DFT results

Cd<sub>2</sub>Hg<sub>2</sub>TeSe<sub>3</sub> (No. 5) was studied in DFT-HSE06, where its computed minimum direct band gap equals 0.65 eV and its computed band gap with SOC equals 0.48 eV.